Calculated properties

| compound | symmetry | functional | remark | result |
|---|---|---|---|---|
| Ag2HfI6 | R-3 | r2SCAN | doubtful | electron effective mass m* 0.93 m₀ |
| tetragonal HfZr3Ag2 | P4mm | LDA | - | density of electronic states g(E) within roughly 0.2 eV on either side of the Fermi level 0.640 states/eV per atom |